Calculated properties

monoanion [Ru(C2O4)(OH)(H2O)3]⁻ in water solution, octahedral, singlet, ligand bound by 2 carboxyl O; ligand, in any protonation state: oxalate | B3LYP-D4/C-PCM with no outer waters | length of the O–H bond to the most positive H atom 0.971 Å | zero-point energy 296.7 kJ/mol | CN_Ru 6
SnSe2/Al2Se3 heterobilayer with polar α-In2Se3-type Al2Se3, 1×1 on 1×1 unit cells, mismatch taken up by the polar layer, its dipole directed away from SnSe2, which is on the side with sixfold coordination | optB86b-vdW (remark: not checked against measurements) | electrostatic potential offset of the upper vacuum from the lower vacuum -1.781 V
the reactant complex of the gas-phase abstraction Ni(Me-amd)2 + OH → Ni(CH3NC(CH2)NCH3)(Me-amd) + H2O, doublet; Me-amd: N,N'-dimethylacetamidinate | PBE0-D3(BJ)//ωB97X-D3(BJ) (remark: not checked against measurements) | ΔH(298 K) relative to separated reactants -156.1 kJ/mol
amorphous In-Ga-Zn oxide (In:Ga:Zn = 2:1:2), Zn atom (bonded to 5 O; to 4 O without the defect; 3.31 Å from the defect) at an O vacancy with one H 3.2 Å away (charge -1; as H on metal; the missing O was bonded to 1 In, 1 Ga and 2 Zn; the metals nearest to the vacant site are Ga at 1.5 Å, In at 1.9 Å, Zn at 2.2 Å, In at 3.0 Å and In at 3.6 Å) | LAK on r²SCAN geometries (remark: such values missed their lab check; a learned potential made the glass; metals trap two of the electrons, and in HSE06 such forms are almost never as stable as charge +1; the sign means little, as η is near 1) | electric quadrupole interaction constant C_Q(⁶⁷Zn) -5.9 MHz
NbAl3 in I4/mmm, #139, bismuth substituting for niobium (Bi(Nb)), chemical potentials bounded by the elemental phases or spontaneous vacancy formation, competing compounds not considered | PBEsol on r²SCAN geometries (remark: not checked against measurements) | solution energy of Bi under Nb-rich conditions, relative to bulk Bi 5.47 eV | solution energy of Bi under Al-rich conditions, relative to bulk Bi 3.77 eV
a-In-Ga-O (cation ratio In:Ga = 1:2), O atom (bonded to 1 In and 2 Ga; 3.40 Å from the defect) at an O vacancy (charge +2; the missing O was bonded to 1 In and 2 Ga; nearest metals Ga at 2.0 Å, Ga at 2.1 Å, In at 2.2 Å, Ga at 3.3 Å and Ga at 3.5 Å) | r2SCAN (remark: not checked against measurements; a learned potential made the glass; without the cell's charged background, about 0.2 eV higher per unit of positive charge; with the core hole its sign may differ) | initial-state O 1s binding energy relative to the average for oxygen in the defect-free film 0.24 eV | initial-state O 1s core-level binding energy shift relative to the same atom in the defect-free structure 0.70 eV
Mg-substituted wurtzite AlN, 12.5% on cation sites, with 4.17% of N sites vacant to compensate, cell relaxed to zero stress, single Al42Mg6N46 SQS, all units switched together via the layered hexagonal phase | r²SCAN+rVV10 | saddle-point volume per cation site 20.28 Å³ | c/a (TS) 1.314 | theoretical energy band gap (at the transition state) 0.37 eV
bare θ-TaN(0001), ending in Ta, etch step NF3(g) → 2 F (each on 3 Ta) + NF (on 3 Ta) (NF3 breaking its N-F bond), 0.89 nm² cell | RPBE//r²SCAN+rVV10 (remark: not checked against measurements; its electronic state is in doubt; the surface is metastable, as it has a lower form) | adsorption energy of the reactant in the initial state, negative when bound 0.19 eV | energy change from the separated reactants to the product -9.88 eV
4H-SiC, aluminum-chlorine pair (Al(Si)–Cl(C)), 4H host, complex of charge -2 spanning the C site (4 Si atoms 1.88–1.90 Å away) and the Si site (4 C atoms 1.88–1.89 Å away) | r2SCAN (remark: such values missed their lab check; the frozen core may make Si's shifts 10 to 20% too large) | initial-state Si 2p BE shift vs. pristine bulk (one atom, 2.7 Å from defect center) 0.34 eV | silicon 2p initial-state core-level shift (CLS) in binding energy with respect to the pristine crystal, for the one atom with the lower value among 2 inequivalent types 3.1 Å from the center of the defect -1.31 eV | initial-state chemical shift of the silicon 2p binding energy, referenced to the perfect lattice, for the atom with the higher value of 2 distinct kinds lying 3.1 Å from the centre of the defect -1.17 eV | mean initial-state Si 2p binding energy shift of 3 atoms at 3.2 Å from the defect centre, relative to the pristine crystal -0.68 eV | mean initial-state Si 2p binding energy shift of 3 atoms at 3.8 Å from the defect centre, relative to the pristine crystal -0.52 eV
splitting of Ni(CH2CHCH2)2* into Ni(CH2CHCH2)* and CH2CHCH2* on the silicon-terminated (111) face of NiSi2 already carrying 7.8 adsorbed hydrogen atoms per square nanometer, slab area 1.15 × 10⁻¹⁴ cm² per cell | harmonic transition-state theory on RPBE//rev-vdW-DF2 (remark: the layer rearranges into a higher form than its reference, and a lower one may exist; may be too fast, as any rise to the separated fragments isn't counted) | 200 °C forward rate constant, log10(k/s⁻¹) 11.3 | 300 °C forward rate constant, log10(k/s⁻¹) 11.8 | 400 °C forward rate constant, log10(k/s⁻¹) 12.0
aqueous cleavage of the Si-O bond of Si(CH=CH2)(CH3)2-OSiH3 (a cluster model of a silylated oxide or low-k film) by water, adduct-free direct route in pure H₂O, 3 explicit waters in addition to the reactants | ωB97M-V/SMD//B3LYP-D4 (remark: this method missed its lab check) | reactant complex (RC) electronic energy relative to infinitely separated reactants -26.9 kJ/mol | electronic energy of the transition state relative to the separated reactants (Si-O forms, Si-O breaks and 4 H transfers) 88.5 kJ/mol | product complex (PC) electronic energy relative to infinitely separated reactants -17.8 kJ/mol
TiSi in Pnma, #62, vacancy-mediated migration of yttrium, replacing titanium, paired with a titanium vacancy, with b < c < a | PBEsol on r²SCAN geometries (remark: not checked against measurements; activation energies built on it missed their lab check) | activation energy for migration in the [010] direction 3.35 eV | upper bound on the 3D migration barrier 3.85 eV | highest saddle-point energy for solute jumps, relative to the most stable solute–vacancy pair 2.95 eV
NbN in Fm-3m, #225, under equibiaxial tensile strain in the (111) plane, relaxed along the normal | r2SCAN (remark: in r2SCAN the structure is unstable, or nearly so, even before it's strained) | energy relative to the unstrained crystal at 0.8% in-plane biaxial strain 1.3 meV per atom | energy relative to the unstrained crystal at 2% in-plane biaxial strain 8.8 meV per atom | energy relative to the unstrained crystal at 4% in-plane biaxial strain 38.3 meV per atom | energy relative to the unstrained crystal at 6% in-plane biaxial strain 87.9 meV per atom | energy relative to the unstrained crystal at 8% in-plane biaxial strain 154.5 meV per atom | energy relative to the unstrained crystal at 10% in-plane biaxial strain 235.0 meV per atom
bare Mo(110), band of the antisymmetric C-H stretch of CH3 bonded to N (2 modes per cell) at the reacting site after the step NMe2* → MeN=CH2* + H* (earlier: NMe2 is adsorbed alone), 1.1 nm² cell | r²SCAN+rVV10 (remark: such values missed their lab check in r2SCAN+rVV10; the product may have lower forms) | intensity-weighted ⟨ν̃_harm⟩ 3069 1/cm | anharmonic vibrational frequency in the Morse approximation 2936 1/cm | ω_harm (D in place of H) 2275 1/cm
Pca2₁ ZrO2 with 6.25% La on cation sites, compensated by vacancies on 1.56% of O sites, (111) epitaxial film, +2% biaxial strain, alloy modeled by one Zr30La2O63 SQS, polarization reversal of 32 formula units along the lowest path found without constraints | r2SCAN (remark: not checked against measurements) | switching barrier E_b 34.9 meV per formula unit
B-Ta2O5, cobalt substituting for tantalum (Co(Ta)) | r2SCAN (remark: this charge state isn't settled) | Bader charge on Co for defect charge state q = +3 1.77 e | Bader charge on Co for defect charge state q = -1 1.85 e | Bader charge on Co for defect charge state q = -2 1.73 e | Bader charge on Co for defect charge state q = -4 1.29 e